First-principles data

Calculations on a neutral Ne atom interacting with a neutral Cs atom in vacuum (lowest potential curve found, separated-atom asymptote set to zero) with scalar-relativistic MP2 (remark: not checked against measurements) yield an interaction energy at a separation of 2 Å of 2.867 eV, an interaction energy at a separation of 2.2 Å of 1.403 eV, an interaction energy at a separation of 2.4 Å of 0.687 eV, an interaction energy at a separation of 2.6 Å of 0.346 eV, an interaction energy at a separation of 2.8 Å of 0.186 eV and an interaction energy at a separation of 3 Å of 0.110 eV.

Calculations on H interstitial near the HfO2–Si(001) interface (7.9 Å into the Si from interface 2, the lower (001) face of Si against HfO2, bonded to 2 Si at charge +1, bonded to 1 Si at charge -1) with HSE06 (remark: one site in one model; a metastable level; its depth differs with its charge; this method missed its lab check) yield an E(+1/0) − E_V, with E_V of Si of 0.90 eV, an E_CBM(Si) − ε(+1/0) of 0.23 eV, an E_t − E_v (+1/0), a-HfO2 of 3.67 eV and a CTL (+1/0) depth below the a-HfO2 CBM of 1.88 eV.